Crystal & Symmetry & System & Method & Remark & Result \\
\hline
Ag & Fm-3m & Cu migration by the vacancy mechanism, path: the lowest for long-range travel, on Ag's site, paired with a vacancy of Ag & r2SCAN & a rival form or path lies close; the same calculation in PBEsol missed its lab check & lowest eigenvalue of the saddle-point elastic dipole tensor relative to the orientation-averaged ground state (positive for lattice expansion) 0.1 eV; intermediate principal value of the saddle-point elastic dipole tensor relative to the orientation-averaged ground state (positive = expansive) 1.7 eV; ΔP$_{max}$, largest principal elastic dipole of the transition state after subtracting the orientation-averaged ground-state dipole (positive for dilatation of the crystal) 4.7 eV \\
aniline adsorbed on bare β-Mo2N(001) & - & 0.69 intact molecules per nm² & vdW-DF2 & the surface is metastable, as it has a lower form & shortest C-Mo bond length between adsorbate and surface 2.36 Å \\
hydroxyl-covered monoclinic ZrO$_{2}$($\bar{1}$11) with a bridging OH density of 4.5 × 10¹⁴ cm⁻² & - & surface O atom (bonded to 3 Zr, and to Zr of the adsorbate; 0.9 Å below the adsorbate-free surface's top heavy atom) beside the adsorbed product of the step O-H* + Zr(NMe2)4 → O-Zr(NMe2)3* + HNMe2, adsorbate coverage of 0.75 per nm² & PBEsol ΔSCF on r2SCAN+rVV10 geometries & its lab check passed, but had no case like this; the product may have lower forms & O 1s XPS binding energy referred to the vacuum level of the surface before adsorption and calibrated to a single measured peak 534.74 eV; oxygen 1s core-electron binding energy shift (ΔCEBE) from the same level in the substrate -0.09 eV \\
trigonal SiO$_{2}$ & P3$_{1}$21, trigonal & α-quartz phase, tensile loading in the [10$\bar{1}$$\bar{1}$] direction, remaining stresses relaxed to zero & r2SCAN & the indices depend on the axes' setting, which may be turned 180° about c from the usual one; past the peak, where the crystal may have given way & lateral strain normal to both the tensile axis and [$\bar{1}$2$\bar{1}$0] at 5% elongation -0.4 % \\
Ti5Si3 & P63/mcm & interstitial O, most stable site, O next to 6 Ti, O taken from H2O with release of H2 & r2SCAN+rVV10 on rescaled r2SCAN geometries & not checked against measurements & dissolution energy neglecting zero-point vibrations -3.39 eV; ΔE$_{sol}$ (with r2SCAN ZPE correction) -3.63 eV \\
clean Ru(0001) & - & H2 adsorbed on a full inhibitor layer of ethanethiol (bound by EtSH → C2H5S* + ½ H2; 6.3 per nm²), simulation cell cross-section 1.57 nm² & r2SCAN+rVV10 & - & Δμ$_{z}$ of the cell on adsorption, with z along the outward normal and positive meaning positive end outward 0.00 e Å; adsorption-induced work function change -0.01 eV; zero-point correction to the adsorption energy, ΔE$_{ZPE}$ 0.03 eV; entropy change on adsorption (harmonic approximation, 250 °C, 1 bar) -44 J/(mol K) \\
the reaction SiF* + H* → HF* + Si* on Si-terminated tetragonal MoSi2(112) & - & - & rev-vdW-DF2 & - & length of the breaking F-Si bond in the transition state 2.17 Å; length of the forming F-H bond in the transition state 1.02 Å; imaginary frequency of the transition state (magnitude, rigid slab) 55 cm-1; q$_{ads}$(TS), net Bader charge 0.24 e; zero-point vibrational energy correction to the forward reaction barrier -0.03 eV \\
Pt & Fm-3m & in shear on (001) along [110], other stresses relaxed & r2SCAN & a lower, probably false magnetic state was set aside; past the first instability in r2SCAN & bond length d of the most stretched Pt–Pt pair at a shear strain of 17.5% 3.030 Å \\
InGaZnO$_{4}$ (amorphous, quench rate = 3 K/ps) & - & O atom (bonded to 1 Ga and 2 Zn; 2.67 Å from the defect) at interstitial H (charge -1; as H on metal; nearest metals Zn at 1.8 Å, In at 1.9 Å, Zn at 2.5 Å, In at 3.4 Å and Zn at 3.5 Å) & LAK on r2SCAN geometries & such values missed their lab check; a learned potential made the glass; usually not the lowest form at this charge; includes a lasting rearrangement of the glass & ¹⁷O quadrupole coupling C_Q (eQV_zz/h) 5.64 MHz \\
Al(dmap) adsorbed on Ni(111) & - & dmap: 1-dimethylamino-2-propoxide & rev-vdW-DF2 & this method missed its lab check & E$_{f}$ [Al(s)/CH$_{4}$(g)/H$_{2}$O(g)/NH$_{3}$(g)/H$_{2}$(g) references] 1.29 eV \\
amorphous Al2O3 with 7.2 OH per nm² & - & reaction O-H* + BCl3 → O-BCl2* + HCl, 1.11 nm² cell & r2SCAN+rVV10 & this method missed its lab check on barriers; a lower path may exist; includes a surface proton's move; one patch of a glass that a learned potential made; other bonds change too; the saddle may be that of another motion; the slab has a lower form & activation barrier from the adsorbed state 0.65 eV \\
the aqueous cleavage of the Sc-O bond of Sc(OH)F(H2O)-OSc(OH)2(H2O) (a cluster model of Sc2O3) by HF & - & 3 further explicit waters, etchant at 1 mol/L, a path on which the metal first binds the new group & B3LYP-D4/C-PCM & this method missed its lab check; the metal has fewer neighbors than in many solids, so may react far more easily than its film; the metal may hold too few waters; ωB97M-V's barriers on metals are below measured ones; forms with a further bridge, which can be much lower, were left out & ΔG(lower → upper point) at T = 25 °C using the barrier-determining pair from ωB97M-V 48.4 kJ mol⁻¹ \\
clean, distorted cubic TaN(100) surface & - & intact adsorbed H2O, adsorbate coverage of 0.65 per nm² & r2SCAN on r2SCAN+rVV10 geometries & the thin slab distorts; the surface is metastable, as it has a lower form; at best metastable, as a reacted form is lower & work function after adsorption 3.03 eV \\
gas-phase dissociative ionization e⁻ + CF3C≡CF → CF3 + C2F⁺ + 2 e⁻ & - & parent molecule: tetrafluoropropyne & CCSD(T)//ωB97X-D3(BJ) & - & thermodynamic energy threshold E$_{thr}$ at 0 K 16.61 eV \\
(Ca, Mo)-codoped t-HfO$_{2}$ (P42/nmc) with dopants on 6.25% and 6.25% of cation sites, respectively & - & unstressed, disorder represented by a single Hf$_{28}$Ca$_{2}$Mo$_{2}$O$_{64}$ quasirandom cell & PBEsol & the same calculation in r2SCAN+rVV10 missed its lab check; the tetragonal cell is distorted, and is tetragonal only on average & energy referenced to the polar Pca21 structure 7.0 meV per formula unit \\
cleavage of hydrogen from surface-bound CH$_{3}$CH, with CH$_{3}$C and H both staying adsorbed, on Al$_{3}$Ti(110) terminated by aluminum & - & - & rev-vdW-DF2 & not checked against measurements & ΔE$_{rxn}$ (species adsorbed separately) 0.18 eV \\
HfCp2Me2 adsorbed on bare Cu2O(111) & - & coverage 0.81 per nm², intact & r2SCAN+rVV10 & the surface is metastable, as it has a lower form; at best metastable, as a reacted form is lower in r2SCAN+rVV10 & surface deformation energy 0.89 eV; E$_{def}$(adsorbate) 0.44 eV; interaction energy between the deformed adsorbate and the deformed surface -3.07 eV; nonlocal dispersion component of E$_{ads}$ -0.70 eV \\
Gd-doped wurtzite AlN with Gd on 33.3% of cation sites & - & (0001) film, equibiaxial strain +2%, one SQS realization, cell contents Al$_{32}$Gd$_{16}$N$_{48}$ & PBEsol & not checked against measurements & lattice parameter a 3.421 Å; c-axis lattice parameter 5.110 Å \\
gas-phase reaction Ru(C2H5)Cp(CO) + Si(OH)3(Si(OH)3) → Ru(Si(OH)3)2(C2H5)Cp(CO) & - & second reactant: a molecular model of an oxygen vacancy, which is an Si-Si bond; surface modeled: silica & ωB97M-V//ωB97X-D3(BJ) & - & Eckart κ(T) for the highest transition state at T = 100 °C 1; Eckart κ(T) for the highest transition state at T = 200 °C 1; Eckart κ(T) for the highest transition state at T = 300 °C 1; Eckart κ(T) for the highest transition state at T = 400 °C 1 \\
(La, H) co-doped anatase TiO$_{2}$ (2 La_Ti + 2 H_i in 8 f.u.) & - & energetically most favorable arrangement found, stress-free cell (P$\bar{1}$), referred to ideal anatase axes with a ≤ b, mechanically clamped single-domain response at 0 K & LDA & the same calculation in r2SCAN+rVV10 missed its lab check; the anatase cell is partly reconstructed & secant permittivity along b between ±1 MV/cm 25.4; induced dielectric polarization P$_{ind}$ (E ∥ b, 1 MV/cm) 2.16 μC cm⁻²; dielectric energy density at an applied field of 1 MV/cm in the b direction 1.08 J/cm³ \\
one adsorbed Ti atom on an Cu(100) substrate & - & - & r2SCAN+rVV10 & this method missed its lab check on metal adatoms & adatom binding energy relative to the free atom (negative = bound) -3.450 eV \\
zb-Al$_{0.83}$Sc$_{0.17}$N:Y with Y on 8.33% of cation sites & - & unstressed, disorder represented by a single Al$_{36}$Sc$_{8}$Y$_{4}$N$_{48}$ quasirandom cell & r2SCAN+rVV10 & - & ECN(Al) 4.0; mean bond length around Al 1.910 Å; ECN(Sc) 4.0; mean bond length around Sc 2.071 Å; ECN(Y) 4.0; mean bond length around Y 2.198 Å \\
SiCl(CH$_{3}$)$_{3}$ + Zn(C$_{2}$H$_{5}$)$_{2}$ → SiCl(CH$_{2}$CH$_{3}$)(CH$_{3}$)$_{2}$ + Zn(C$_{2}$H$_{5}$)(CH$_{3}$) (gas-phase ligand exchange) & - & - & r2SCAN-D4 on a saddle from the learned potential OrbMol-v2 & not checked against measurements; DFT didn't confirm this saddle & singlet TS electronic energy with respect to the isolated reactants 157.9 kJ mol⁻¹ \\
P42/mnm phase of SnO$_{2}$ in which antimony substitutes for 2.08% of the tin atoms (5.7×10²⁰ dopants per cm³) & - & periodic dopants in charge state q = 0, undoped lattice parameters from r2SCAN, w/o SOC & TASK on r2SCAN geometries & not checked against measurements & dopant-induced VB edge shift (host-core reference) -0.022 eV; remaining spectral weight at the top of the valence band 98 %; antimony character of the valence band edge 0.0 %; shift of the conduction band minimum on doping, referenced to the host atomic cores -0.120 eV; CBM spectral weight 98 %; percentage contribution of antimony to the conduction band minimum (CBM) 3.7 % \\
clean, atomically flat CsCl-type NiAl(110) surface & - & (1×1) slab & LAK + Boltzmann transport & the same calculation in r2SCAN missed its lab check on pure metals & surface diffuseness 1 − p (0 = fully specular) 0.228; (ρ$_{film}$ − ρ$_{0}$)·t/2 for a thick film with two identical surfaces, averaged over current directions 3.18 μΩ cm nm; surface-scattering contribution to the resistivity–thickness product per surface, thick-film limit, current along [001] 2.64 μΩ cm nm; surface-scattering contribution to the resistivity–thickness product per surface, thick-film limit, current along [1$\bar{1}$0] 3.72 μΩ cm nm; surface diffuseness 1 − p of the unrelaxed structure (0 = fully specular) 0.185; (ρ − ρ$_{bulk}$)·d per surface of a thick film in the fully diffuse limit 13.92 μΩ cm nm \\
isolated Ru adatom on W(110) with 25% Co in the top layer & - & - & RPBE & not checked against measurements; the added element's arrangement is assumed & ΔE$_{hop}$, easy direction 0.870 eV \\
tetragonal Pt$_{2}$Si & I4/mmm, tetragonal & - & RPBE + defect scattering theory & not checked against measurements; this defect holds the excess only above a site fraction of about 2e-02 at 400 °C; spin-orbit coupling would change it & residual resistivity per at.% excess Si in the dilute limit, with Si_Pt antisite defects 21.1 uOhm cm \\
the gas-phase dissociative ionization e⁻ + TiClBr2 → TiBr2 + Cl⁺ + 2 e⁻ & - & - & CCSD(T)//ωB97X-D3(BJ) & not checked against measurements & thermodynamic energy threshold E$_{thr}$ at 0 K 17.40 eV \\
gas-phase reaction HfCpCl3 + HOSiH2OSiH2OH → Hf(OSiH2OSiH2OH)Cl3 + CpH & - & path: direct proton transfer from the second OH; second reactant: a molecular model of a pair of neighbouring silanols; surface modeled: silica & transition-state theory with Eckart tunneling on ωB97M-V//ωB97X-D3(BJ) & not checked against measurements & base-10 logarithm of the limiting high-pressure rate constant k$_{∞}$ in cm³ molecule⁻¹ s⁻¹ at 100 °C -20.9; base-10 logarithm of the limiting high-pressure rate constant k$_{∞}$ in cm³ molecule⁻¹ s⁻¹ at 200 °C -20.3; base-10 logarithm of the limiting high-pressure rate constant k$_{∞}$ in cm³ molecule⁻¹ s⁻¹ at 300 °C -19.8; base-10 logarithm of the limiting high-pressure rate constant k$_{∞}$ in cm³ molecule⁻¹ s⁻¹ at 400 °C -19.5 \\
cubic Li$_{2}$AgSn & F$\bar{4}$3m, cubic & r2SCAN-relaxed structure & PBEsol & - & mean Fermi velocity v$_{F}$ 10.4 ×10⁵ m/s \\
zinc-blende SiGe & - & silicon vacancy, alloy with ordered site occupancy, spin-only moment 3 μ_B at charge state -1, 2 μ_B at charge state -2 & HISS & the spin is unsure; such values missed their lab check & emission linewidth at 0 K for hole capture by the -2 charge state 0.12 eV \\
(Be, Ge)-codoped w-AlN with Be on 4.17% and Ge on 4.17% of cation sites & - & unstressed, disorder represented by a single Al$_{44}$Be$_{2}$Ge$_{2}$N$_{48}$ quasirandom cell & LDA & - & low-frequency dielectric constant for E ⊥ c, clamped cell 8.26; static dielectric constant along c at fixed strain 9.73 \\